DFT results

[HSE06 ΔSCF on r2SCAN geometries] amorphous In-Zn oxide (In:Zn = 1:3), O atom (of those within 4 Å) whose 1s level changes most at an O vacancy holding one H (charge +1) (remark: not checked against measurements; a learned potential made the glass; some sites aren't minima in HSE06; some sites include a lasting rearrangement of the glass): 1σ spread of the O 1s core-level binding-energy shift over 12 sites = 0.37 eV
[harmonic transition-state theory on r2SCAN+rVV10//rev-vdW-DF2] the reaction CH3C(CH)NCHC* → CH3C(CH)N* + CHC* on Si-terminated CoSi2(111) (remark: the same calculation in rev-vdW-DF2 missed its lab check on barriers): 200 °C forward rate constant, log10(k/s⁻¹) = -0.8, 300 °C forward rate constant, log10(k/s⁻¹) = 1.9, 400 °C forward rate constant, log10(k/s⁻¹) = 3.8, log10 of the reverse reaction rate per site in s⁻¹ at unit coverages and 300 °C = 1.6
[RPBE//rev-vdW-DF2] ligand-elimination step MoF* + H* → Mo* + HF* on Mo(321) (remark: this method puts whole depositions too far uphill): reaction energy with each species adsorbed separately = 1.99 eV
[RPBE//r2SCAN+rVV10] α-cristobalite SiO2(101) with 4.9 single silanols per nm², reaction O-GaMe2* + H → O-GaMe(CH2)* + H2 (hydrogen abstraction by a radical; following O-H* + GaMe3 → O-GaMe2* + CH4; the grafted Ga is bonded to one O and one OH of the surface), 1.63 nm² cell (remark: not checked against measurements; no other adsorption site was searched): initial-state adsorption energy ΔE_ads (negative if energetically favourable) = 0.04 eV
[rev-vdW-DF2] solid Ga(CH6N2)(Me)3 (CH6N2 has SMILES CNN), crystal of discrete molecules packed in P21/c, 4 f.u. in the primitive cell: Ga-C bond length (avg.) = 2.001 Å, Ga-N bond length (avg.) = 2.149 Å, minimum intermolecular N–H distance = 1.92 Å, closest approach of nitrogen atoms in different molecules = 2.97 Å, closest approach of hydrogen atoms in different molecules = 2.08 Å, minimum intermolecular Ga–C distance = 4.17 Å
[r2SCAN+rVV10] clean (110) surface of tungsten, O atom (in C5O5W; bonded to C, and to W of the surface) of the adsorbed product of the step W(CO)6 → W(CO)5* + CO*, coverage 0.88 × 10¹⁴ cm⁻² (remark: the product may have lower forms): O-C bond distance = 1.31 Å, interatomic distance of the O-W bond (adsorbate to substrate) = 2.06 Å, z − z(top heavy atom of the adsorbate-free surface) = 2.1 Å
[RPBE//rev-vdW-DF2] reaction Ir(C2H4)2(Cp)* + O* → Ir(cyclo[CCHCHCHCH])(C2H4)2* + OH* on Ir(211): activation energy relative to the separately adsorbed reactants = 0.70 eV
[HSE06 on r2SCAN geometries] reduced-density amorphous InGaZnO4 (ρ = 5.53 g cm⁻³), O atom (bonded to 1 In, 2 Ga and 1 Zn; 3.84 Å from the defect) at interstitial H (charge +1; as a hydroxyl; nearest metals In at 2.7 Å, In at 2.7 Å, Ga at 2.9 Å, In at 3.6 Å and Ga at 4.0 Å) (remark: such values missed their lab check; a learned potential made the glass): ¹⁷O QCC (C_Q) = -3.07 MHz
[RPBE on rev-vdW-DF2 geometries] single Li atom on suspended single-layer 1H-TaS2 with one V_S in the top face (remark: the same calculation in r2SCAN+rVV10 missed its lab check): E_sheet + E_free atom − E_sheet+atom at the most stable site = 3.04 eV, relative energy of the permeation transition state (reference: isolated atom) = 0.73 eV, energy at the most stable site relative to an adatom on the pristine sheet = 0.22 eV, energy at the top of the pass-through path measured from the adatom state on the pristine monolayer = 4.00 eV
[r2SCAN+rVV10] a shorted capacitor of wurtzite Al0.67Sc0.33N (0001) between Zr-ended ZrN(111) electrodes, 8 cation planes thick, ordered alloy with zigzag chains of the rarer cation, rock-salt ZrN strained to fit the film, abrupt single-domain model, at the interface that the polarization points away from (remark: not checked against measurements): number of contacts from film N to electrode Zr, normalized by interface area = 10.9 per nm², shortest N(film)–Zr(electrode) distance = 2.12 Å, avg. contact length, film N to electrode Zr = 2.17 Å, number of contacts from film Sc to electrode Zr, normalized by interface area = 10.9 per nm², shortest Sc(film)–Zr(electrode) distance = 3.23 Å, avg. contact length, film Sc to electrode Zr = 3.24 Å
[harmonic transition-state theory on r2SCAN+rVV10//rev-vdW-DF2] the reaction Al(CH3)2* + ScBr3* → Al(CH3)2Br* + ScBr2* on Al/Sc-terminated Al3Sc(111) (remark: the same calculation in rev-vdW-DF2 missed its lab check on barriers; the saddle is only one stage's, and another may be higher; a lower path, on which other bonds change too, may exist; DFT didn't follow the whole path): base-10 logarithm of the per-site forward rate constant in s⁻¹ at 200 °C and unit coverages = 0.0, base-10 logarithm of the per-site forward rate constant in s⁻¹ at 300 °C and unit coverages = 2.1, base-10 logarithm of the per-site forward rate constant in s⁻¹ at 400 °C and unit coverages = 3.6, log10 of the reverse reaction rate per site in s⁻¹ at unit coverages and 300 °C = 10.4
[B2GP-PLYP-D3(BJ)//ωB97X-D3(BJ)] gas-phase ion-pair formation e⁻ + SeMe(SMe) → SeMe⁺ + SMe⁻ + e⁻ (remark: not checked against measurements): E_th (thermochemical, 0 K) = 9.42 eV
[PBEsol at r2SCAN's lattice] GaN, tin-for-gallium substitution paired with a lithium-for-gallium substitution (Sn_Ga–Li_Ga), charge 0, C1 symmetry, local vibrational mode: the highest of 5, mostly of atoms other than the defect's Li, in a phonon gap (remark: its lab check passed, but had no case like this): harmonic wavenumber ν̃ = 478 cm⁻¹
[RPA@PBEsol//r2SCAN+rVV10] H adsorbed on clean Ge(100)-p(2×2) with tilted dimers, 7.8 atoms/nm², reaction 1/2 H2(g) → H(surface), in-plane supercell area: 1.28 nm2 (remark: r2SCAN+rVV10 missed its lab check on metals; a rebuilt layer, which a real surface needn't reach): integral reaction energy at this coverage, averaged from zero coverage = -0.43 eV
[ωB97M-V//ωB97X-D3(BJ)] gas-phase reaction Mo(CO)5 + B(OH)(OSiH3)2 → MoH(OB(OSiH3)2)(CO)5, second reactant: a molecular model of boron's hydroxyl; surface modeled: silica (remark: not checked against measurements; the product's new H bridges the metal and a ligand's carbon): ΔH_rxn at 298 K = 12.2 kJ/mol, ΔG of reaction at 100 °C and 1 bar = 78.4 kJ/mol, ΔG of reaction at 200 °C and 1 bar = 97.1 kJ/mol, ΔG of reaction at 300 °C and 1 bar = 115.6 kJ/mol, ΔG of reaction at 400 °C and 1 bar = 134.1 kJ/mol
[ωB97M-V without VV10//ωB97X-D3(BJ)] gaseous HNO, name: nitroxyl (remark: not checked against measurements): mean static electronic polarizability ⟨α⟩ = 2.18 Å³
[transition-state theory on PBEsol] individual Cu adatom on Rh(111) at +1.5% (tensile) in-plane biaxial strain (remark: not checked against measurements; only a scale, as the barrier is under 3 kT): jump rate per path along the easiest diffusion direction at 250 °C = 1.3e+11 s⁻¹, jump rate per path along the easiest diffusion direction at 400 °C = 2.4e+11 s⁻¹
[DFT (r2SCAN)] amorphous multicomponent oxide with In, Ga and Zn cations in a mole ratio of 1:3:6, O atom (bonded to 1 Ga and 2 Zn; 3.05 Å from the defect) at an O vacancy (charge +2; the missing O was bonded to 1 Ga and 3 Zn; nearest metals Zn at 1.9 Å, Zn at 2.4 Å, Ga at 2.8 Å, Zn at 3.0 Å and Zn at 3.1 Å) (remark: not checked against measurements; a learned potential made the glass; without the cell's charged background, about 0.2 eV higher per unit of positive charge; with the core hole its sign may differ): ΔE_B(O 1s, initial state) with respect to the pristine-film O average = -0.06 eV, defect-induced initial-state shift in the O 1s binding energy of the same atom = 0.25 eV
[r2SCAN+rVV10] polar orthorhombic (Pca21) Hf0.5Zr0.5O2 with Ce on 6.25% of the cation sites, epitaxially strained to the (001) plane of the polar phase at -2% biaxial strain, in its own lowest-energy orientation, single Hf15Zr15Ce2O64 SQS: effective number of nearest neighbors of O = 3.4, average length of bonds to O = 2.143 Å
[harmonic transition-state theory on rev-vdW-DF2] Al(N(CH3)2)* + H* → Al* + HN(CH3)2* on Al/Ir-terminated IrAl(110) (remark: this method missed its lab check on barriers; the saddle has no imaginary mode on a rigid slab; the saddle is only one stage's, and another may be higher; DFT didn't follow the whole path): base-10 logarithm of the per-site forward rate constant in s⁻¹ at 200 °C and unit coverages = -3.0, base-10 logarithm of the per-site forward rate constant in s⁻¹ at 300 °C and unit coverages = -0.5, base-10 logarithm of the per-site forward rate constant in s⁻¹ at 400 °C and unit coverages = 1.3, log10 of the reverse reaction rate per site in s⁻¹ at unit coverages and 300 °C = 9.2
[PBE0-D3(BJ)/SMD//B3LYP-D4 with no outer waters and a literature proton hydration energy] acid dissociation [TaF2(OH)3(H2O)] ⇌ [TaF2(OH)4]⁻ + H⁺ in water (remark: the same calculation in ωB97M-V/SMD missed its lab check; the method's mean absolute error on like measurements is 4.1 log units): negative base-10 logarithm of the acid dissociation constant at 25 °C = 4.6
[DFT (r2SCAN)] amorphous multicomponent oxide with In, Ga and Zn cations in a mole ratio of 1:1:4, O atom (bonded to 1 Ga and 2 Zn; 3.93 Å from the defect) at an O vacancy (charge 0; the missing O was bonded to 4 Zn; nearest metals Zn at 1.7 Å, Zn at 1.9 Å, Zn at 1.9 Å, Zn at 3.0 Å and In at 3.4 Å) (remark: such values missed their lab check; a learned potential made the glass): ¹⁷O QCC (C_Q) = -2.70 MHz, quadrupole asymmetry parameter η = 0.72
[DFT (PBEsol)] wurtzite-type AlN doped with zinc on 2.08% of the cation sites and oxygen on 2.08% of the anion sites, no applied stress, one quasirandom Al47ZnN47O supercell, single-domain homogeneous reversal by way of the h-BN-type structure (remark: not checked against measurements): energy barrier for polarization reversal = 194.7 meV per formula unit, relative energy of the reversed state (initial state = 0, dopants not redistributed) = 0.0 meV per formula unit
[detailed balance with unit sticking on rev-vdW-DF2] CH3I adsorbed on N/Ti-terminated TiN(100) (remark: this method missed its lab check on binding energies): log10 k_des (s⁻¹) at 200 °C = 10.0, log10 k_des (s⁻¹) at 300 °C = 10.8, log10 k_des (s⁻¹) at 400 °C = 11.3